DFT results

formula & space group & system & method & remark & result \\
\hline
pristine (001) facet of m-HfO$_{2}$ & - & F atom (in C4F4; bonded to C, and to Hf of the surface) of reacted hexafluorobutadiene (split into C4F4 (on Hf and O) and 2 × F (on Hf)), coverage 0.95 per nm² & HSE06 ΔSCF on r²SCAN+rVV10 geometries & not checked against measurements; the surface is metastable, as it has a lower form; other products may be lower & core-level F 1s binding-energy shift relative to F bonded to C in gaseous C$_{4}$F$_{6}$, F-C 1.31 Å -3.26 eV \\
ZrSiO4 & I41/amd & F on O's site next to a vacancy of Zr, charge -3, atom: F with 1 Si at 1.62 Å and 1 Zr at 2.42 Å, part of the defect & r²SCAN ΔSCF & such values missed their lab check, which had only other elements & ΔE$_{B}$(F 1s) relative to F_O (q = +1) -2.08 eV; initial-state component of the F 1s XPS chemical shift, referenced to fluorine substituting for oxygen in the +1 charge state -2.18 eV; final-state relaxation contribution to the F 1s BE shift (reference: F on the O sublattice at charge +1) 0.10 eV \\
bare, unpassivated (110) InP & - & F atom (bonded to P of the surface) of reacted SF6 (split into F3S (with no bond to the surface), 2 × F (on In) and F (on P)), coverage 0.68 per nm² & PBEsol ΔSCF on r²SCAN+rVV10 geometries & not checked against measurements; other products may be lower & F 1s XPS chemical shift referenced to the F atom bonded to S in the free SF$_{6}$ molecule -4.08 eV \\
hydroxylated MgO(111) surface with 13.1 bridging OH groups per nm² & - & F atom (in CF; bonded to C) of reacted CF2 (split into CHFO (with OH from the slab, with no bond to the surface) and F (on Mg)), coverage 1.09 per nm² & HSE06 ΔSCF on r²SCAN+rVV10 geometries & not checked against measurements; other products may be lower; less sure, as electrons probably drifted into a level that the hole pulls down & F 1s XPS chemical shift referenced to the F atom bonded to C in the free CF$_{2}$ molecule -4.52 eV \\
uncovered (111) face of CoSi$_{2}$ with a terminal silicon–cobalt–silicon trilayer & - & F atom (bonded to C; F-C 1.34 Å; one of 2 alike) of intact adsorbed hexafluorobutadiene, coverage 0.91 per nm² & r²SCAN ΔSCF on r²SCAN+rVV10 geometries & not checked against measurements; at best metastable, as a reacted form is lower & ΔE$_{B}$(F 1s) + Φ(adsorbate-free surface), relative to gaseous C$_{4}$F$_{6}$ F bonded to C at 1.35 Å -2.00 eV; initial-state part of the F 1s shift (relative to F bonded to C in gaseous C4F6, F-C 1.35 Å, after adding the adsorbate-free surface's work function) 0.15 eV; final-state (screening) part of the F 1s shift (relative to F bonded to C in gaseous C4F6, F-C 1.35 Å, after adding the adsorbate-free surface's work function) -2.15 eV \\
amorphous Al$_{2}$O$_{3}$ with a surface fluorine density of 7.2 nm⁻² & - & F atom (bonded to C; F-C 1.35 Å) of intact adsorbed hexafluorobutadiene, coverage 0.90 per nm² & r²SCAN ΔSCF on r²SCAN+rVV10 geometries & not checked against measurements; one small patch, and a learned potential made the glass; the surface is metastable, as it has a lower form & F 1s XPS chemical shift with respect to the F atom of gas-phase C$_{4}$F$_{6}$ that is bound to C and lies 1.35 Å from its non-hydrogen neighbour 0.16 eV; initial-state part of the F 1s shift (relative to F bonded to C in gaseous C4F6, 1.35 Å from its heavy neighbour) 0.93 eV; final-state (screening) part of the F 1s shift (relative to F bonded to C in gaseous C4F6, 1.35 Å from its heavy neighbour) -0.77 eV \\
4H-SiC & #186 & aluminum dopant on a silicon site adjacent to a fluorine dopant on a carbon site (AlSi–FC), 4H polytype, charge +2, on the C site with 4 Si at 1.89 Å and the Si site with 4 C at 1.89 to 1.90 Å, atom: F with 2 Si at 1.89 to 2.35 Å and 1 Al at 2.02 Å, part of the defect & r²SCAN ΔSCF & such values missed their lab check, which had only other elements & ΔE$_{B}$(F 1s) relative to F_C (q = +1) 0.71 eV; initial-state component of the F 1s XPS chemical shift, referenced to fluorine substituting for carbon in the +1 charge state 0.96 eV; final-state relaxation contribution to the F 1s BE shift (reference: F on the C sublattice at charge +1) -0.25 eV \\
beta-Ga$_{2}$O$_{3}$ & - & fluorine dopant on an oxygen site adjacent to a tin dopant on a gallium site (FO–SnGa), charge 0, on the O site with 3 Ga at 1.84 to 1.94 Å and the Ga site with 6 O at 1.94 to 2.07 Å, atom: F with 2 Ga at 1.90 to 2.02 Å and 2 O at 2.45 to 2.47 Å, part of the defect & HSE06 ΔSCF on r²SCAN geometries & such values missed their lab check, which had only other elements & ΔE$_{B}$(F 1s) relative to F_O (q = +1) -1.62 eV \\
Ru(0001), with a quarter layer of O in hcp hollows (2×2) & - & F atom (in F5W; bonded to W; F-W 1.87 Å) of the adsorbed product of the step WF6 → WF5* + F*, coverage 0.99 per nm² & RPBE ΔSCF on r²SCAN+rVV10 geometries & not checked against measurements; the product may have lower forms & ΔBE(F 1s) vs. F bonded to W in WF$_{6}$(g) (adsorbate-free surface work function Φ added) -3.98 eV \\
fully H-covered Si(110) (one terminal H per top Si) & - & F atom (in C5H3F6O2; bonded to C; one of 6 alike) of reacted hexafluoroacetylacetone (enol) (turned into C5H3F6O2 (with H from the slab, on Si)), coverage 0.80 per nm² & r²SCAN ΔSCF on r²SCAN+rVV10 geometries & not checked against measurements; other products may be lower & F 1s chemical shift relative to F bonded to C in gas-phase Hhfac, mean over 6 alike atoms -1.48 eV; initial-state part of the F 1s shift (relative to F bonded to C in gaseous Hhfac, a mean over 6 such atoms) -0.58 eV; final-state (screening) part of the F 1s shift (relative to F bonded to C in gaseous Hhfac, a mean over 6 such atoms) -0.90 eV \\
α-cristobalite SiO2(101) with 2.4 OSiMe3 and 2.4 OH per nm² & - & F atom (in F3S; bonded to S; F-S 1.59 Å) of reacted SF4 (split into CH3F3S (with CH3 from the slab, with no bond to the surface) and F (on Si)), coverage 0.61 per nm² & PBEsol ΔSCF on r²SCAN+rVV10 geometries & not checked against measurements; one of several forms of this termination; other products may be lower & F 1s core-electron binding-energy shift relative to molecular SF$_{4}$ in the gas phase, F bound to S, mean over 4 atoms -1.60 eV \\
bare Ir(111) & - & F atom (bonded to S; F-S 1.67 Å; one of 2 alike) of intact adsorbed SF4, coverage 0.98 per nm² & RPBE ΔSCF on r²SCAN+rVV10 geometries & not checked against measurements; at best metastable, as a reacted form is lower & ΔE$_{B}$(F 1s) + Φ(adsorbate-free surface), relative to gaseous SF$_{4}$ F bonded to S at 1.66 Å -2.63 eV \\
clean, distorted cubic TaN(100) surface & - & F atom (bonded to B, and to Ta of the surface; one of 2 alike) of intact adsorbed BF3, coverage 0.65 per nm² & r²SCAN ΔSCF on r²SCAN+rVV10 geometries & not checked against measurements; the thin slab distorts; the surface is metastable, as it has a lower form; the slab is probably too thin, so it may be 0.4 eV off & ΔBE(F 1s) vs. F bonded to B in BF$_{3}$(g) (adsorbate-free surface work function Φ added) -4.48 eV; F 1s BE shift, initial-state part (adsorbate-free surface WF added, reference: F bonded to B in gas-phase BF$_{3}$) -1.04 eV; electronic relaxation part of the work-function-corrected fluorine 1s XPS shift vs. F attached to B in BF$_{3}$ vapour (Φ of the adsorbate-free surface added) -3.44 eV \\
Si0.5Ge0.5(100), with OH on each dimer's Si and H on its Ge, on alternate sides of the row & - & F atom (bonded to B; one of 3 alike) of intact adsorbed BF3, coverage 0.82 per nm² & PBEsol ΔSCF on r²SCAN+rVV10 geometries & not checked against measurements; one random arrangement of the alloy & F 1s XPS chemical shift referenced to the F atom bonded to B in the free BF$_{3}$ molecule -4.20 eV \\
bare, unpassivated (10$\bar{1}$0) AlN & - & F atom (bonded to Al of the surface) of reacted hexafluoroacetylacetone (enol) (split into C5H2F5O2 (on Al and N) and F (on Al)), coverage 1.08 per nm² & HSE06 ΔSCF on r²SCAN+rVV10 geometries & not checked against measurements; other products may be lower & core-level F 1s binding-energy shift (relative to F bonded to C in gaseous Hhfac, F-C 1.35 Å) -5.93 eV \\
hydroxylated w-ZnO(0001) with a bridging OH coverage of 5.6 nm⁻² & - & F atom (bonded to Zn of the surface; accepting 2 H bonds from O) of reacted NF3 (split into NO (with O from the slab, on O) and 3 × F (on Zn)), coverage 0.92 per nm² & HSE06 ΔSCF on r²SCAN+rVV10 geometries & not checked against measurements; the slab has an unscreened polarization field; other products may be lower & F 1s XPS chemical shift referenced to the F atom bonded to N in the free NF$_{3}$ molecule -7.33 eV \\
hydroxylated (0001) surface of hexagonal La$_{2}$O$_{3}$ with 10.0 OH groups per nm² & - & F atom (in F5W; bonded to W; F-W 1.87 Å) of the adsorbed product of the step O-H* + WF6 → O-WF5* + HF, coverage 0.83 per nm² & r²SCAN ΔSCF on r²SCAN+rVV10 geometries & not checked against measurements; one of several forms of this termination; the surface is metastable, as it has a lower form; the product may have lower forms; a little less sure, as it converged slowly & F 1s XPS chemical shift referenced to the F atom bonded to W in the free WF$_{6}$ molecule -4.95 eV; core-hole screening part of the F 1s CLS relative to F bonded to W in an isolated WF$_{6}$ molecule -1.21 eV \\
pristine ($\bar{1}$11) facet of m-ZrO$_{2}$ & - & F atom (bonded to 2 Zr of the surface) of reacted ClF3 (split into ClF (on O and Zr) and 2 × F (on Zr)), coverage 0.75 per nm² & HSE06 ΔSCF on r²SCAN+rVV10 geometries & not checked against measurements; other products may be lower & F 1s core-electron binding-energy shift relative to molecular ClF$_{3}$ in the gas phase, F bound to Cl, mean over 3 atoms -3.52 eV \\
bare, unpassivated (110) GaAs & - & F atom (bonded to As of the surface) of reacted XeF2 (split into Xe (with no bond to the surface), F (on Ga) and F (on As)), coverage 0.74 per nm² & r²SCAN ΔSCF on r²SCAN+rVV10 geometries & not checked against measurements; other products may be lower & F 1s XPS chemical shift referenced to the F atom bonded to Xe in the free XeF$_{2}$ molecule -1.97 eV; F 1s binding-energy shift excluding final-state relaxation, relative to F bound to Xe in gaseous XeF$_{2}$ 0.08 eV; core-hole screening part of the F 1s CLS relative to F bonded to Xe in an isolated XeF$_{2}$ molecule -2.05 eV \\
Pd(111) (clean surface) & - & F atom (bonded to 3 Pd of the surface; one of 2 alike) of reacted XeF2 (split into Xe (on Pd) and 2 × F (on Pd)), coverage 0.95 per nm² & r²SCAN ΔSCF on r²SCAN+rVV10 geometries & not checked against measurements; other products may be lower & ΔBE(F 1s) vs. F bonded to Xe in XeF$_{2}$(g) (adsorbate-free surface work function Φ added) -4.03 eV; F 1s BE shift, initial-state part (adsorbate-free surface WF added, reference: F bonded to Xe in gas-phase XeF$_{2}$) -0.48 eV; electronic relaxation part of the work-function-corrected fluorine 1s XPS shift vs. F attached to Xe in XeF$_{2}$ vapour (Φ of the adsorbate-free surface added) -3.55 eV \\
bare, unpassivated (100) TiN & - & F atom (in C4F5; bonded to C, and to Ti of the surface) of reacted hexafluorobutadiene (split into C4F5 (on Ti) and F (on Ti)), coverage 0.86 per nm² & PBEsol ΔSCF on r²SCAN+rVV10 geometries & not checked against measurements; other products may be lower & ΔE$_{B}$(F 1s) + Φ(adsorbate-free surface), relative to gaseous C$_{4}$F$_{6}$ F bonded to C at 1.35 Å -3.43 eV \\
bare Ge(100), with buckled dimers (p(2×2)) & - & F atom (in F4W; bonded to W; F-W 1.84 Å; one of 2 alike) of the adsorbed product of the step WF5* → WF4* + F* (earlier: WF6 dissociates at its bond to F), coverage 0.78 per nm² & HSE06 ΔSCF on r²SCAN+rVV10 geometries & not checked against measurements; the product may have lower forms; less sure, as electrons probably drifted into a level that the hole pulls down & F 1s XPS chemical shift referenced to the F atom bonded to W in the free WF$_{6}$ molecule -4.07 eV \\